DFT results

ZnO (space group F-43m), at 5 GPa by GLLB-SC => direction-averaged hole mass m_h (harmonic mean) 0.627 m₀; vs experiment: ZnO (wurtzite, P63mc) at ambient pressure: hole mass = 0.59 m_e (single value)
LaNbS₄ (space group C2/c, no. 15) by vdW-DF => direction-averaged hole mass m_h (harmonic mean) 0.487 m₀
BaPb3Se4 (space group Pm-3m) by DFT (LDA) => direction-averaged hole mass m_h (harmonic mean) 0.121 m₀, arithmetic mean of the Voigt and Reuss shear moduli 26.38 GPa, polycrystalline Young's modulus (Hill) 67.99 GPa, highest zone-center phonon frequency of the computed cell 179.6 cm-1, ΔH_mix relative to BaSe (Fm-3m) and PbSe (Fm-3m) 28.91 meV/atom, polycrystalline Poisson's ratio ν (Hill average) 0.289
rock-salt PbSe (space group Fm-3m), +1.5% uniaxial strain along [001] by DFT-PBEsol (remark: doubtful: the gap is so narrow that the bands may be inverted) => direction-averaged hole mass m_h (harmonic mean) 0.092 m₀; vs experiment: unstrained PbSe (halite, Fm-3m): hole mass = 0.34 m_e